Calculated properties

AlW₄Se₈ (F4̄3m), Cl at the Se position (4-fold site), on 1 of 16 sublattice sites by MACE-MPA-0 (machine-learned potential) -> substitution energy 0.6 eV
Ga₂Pt₉Nb (P4/mmm), Si at the Ga position, on 1 of 4 sublattice sites by HSE06 -> substitution energy 0.3 eV
Al₄Cu₃PdLa₂ (P4̄m2), Si at the Al position (site 1 of 3), on 1 of 16 sublattice sites by r2SCAN+SOC (remark: doubtful: it includes the strain energy of another functional's geometry) -> substitution energy -0.2 eV
Cr₃Nb₃C (Fd3̄m), Ti at the Nb position, on 1 of 12 sublattice sites by PET-OMat-S (machine-learned potential) -> substitution energy -0.3 eV
SiGe (Cm), Al at the Si position (next to 3 Ge and 1 Si), on 1 of 18 sublattice sites by AM05 (remark: doubtful: it includes the strain energy of another functional's geometry) -> substitution energy 0.7 eV
Ba2Au4Ga3Sb (C222), Ca substituting for Ba, 1 in 6 by r2SCAN -> substitution energy 0.5 eV
orthorhombic ZrPbO₃, P at the O position (site 5 of 5), on 1 of 24 sublattice sites by MACE-MPA-0 (machine-learned potential) -> substitution energy 5.2 eV
Ga₂BaSe₄ (Cccm), P at the Se position (site 1 of 2), on 1 of 16 sublattice sites by PBEsol+D3 (remark: doubtful: it includes the strain energy of another functional's geometry) -> substitution energy 2.3 eV
zircon-type VLaO₄, Ca at the La position, on 1 of 6 sublattice sites by HSE06 -> substitution energy 5.4 eV
CuNiRu (P3m1), Ag at the Ru position, on 1 of 9 sublattice sites by optB86b-vdW (remark: doubtful: it includes the strain energy of another functional's geometry) -> substitution energy 0.6 eV
φ-In₂Ag, Al at the In position, on 1 of 16 sublattice sites by MACE-MPA-0 (machine-learned potential) -> substitution energy 0.3 eV
SrSi2-type BaSi₂, Ca at the Ba position, on 1 of 16 sublattice sites by rev-vdW-DF2 (remark: doubtful: it includes the strain energy of another functional's geometry) -> substitution energy 0.3 eV
Ga₄CoRuSc₃ (P3), Al at the Ga position (4-fold site), on 1 of 12 sublattice sites by r2SCAN+rVV10 -> substitution energy 0.1 eV
Zr₆CI₁₂ (R3̄), Cl at the I position (3-fold site), on 1 of 24 sublattice sites by r2SCAN -> substitution energy -1.0 eV
Pb₂NaO₆I (P2₁/c), F at the O position (site 3 of 3), on 1 of 24 sublattice sites by r2SCAN+rVV10 (remark: doubtful: it includes the strain energy of another functional's geometry) -> substitution energy -0.5 eV
InLa₄Te₃ (I4/mmm), Pb at the In position, on 1 of 4 sublattice sites by LDA (remark: doubtful: it includes the strain energy of another functional's geometry) -> substitution energy -0.5 eV
In₃AuZr₄ (P4/mmm), Ta at the Zr position (next to 8 In and 4 Zr), on 1 of 16 sublattice sites by r2SCAN (remark: doubtful) -> substitution energy 1.4 eV
VNi (P4/nmm), Ag substituting for Ni, 1 in 16 by HSE06 -> substitution energy 1.7 eV
Sn₄PdPtCa₂ (Amm2), Au at the Pd position, on 1 of 4 sublattice sites by HSE06 -> substitution energy 1.1 eV
ZnIr₂Y₃Mg₃ (P31m), La at the Y position, on 1 of 9 sublattice sites by LDA (remark: doubtful: it includes the strain energy of another functional's geometry) -> substitution energy 0.2 eV
Al₂GaCr (I4/mmm), W at the Cr position, on 1 of 8 sublattice sites by HSE06 -> substitution energy 0.2 eV
AuKS₃ (C2/c), Sr at the K position, on 1 of 6 sublattice sites by vdW-DF3-opt1 (remark: doubtful: it includes the strain energy of another functional's geometry) -> substitution energy -0.7 eV
Ti₆HfSiC₄ (P6̄m2), Zr at the Ti position (site 2 of 3), on 1 of 24 sublattice sites by r2SCAN+SOC (remark: doubtful: it includes the strain energy of another functional's geometry) -> substitution energy 0.3 eV
Cu3SbSe4 (I-42m), Sn substituting for Cu (site 2 of 2), 1 in 12 by r2SCAN -> substitution energy 0.9 eV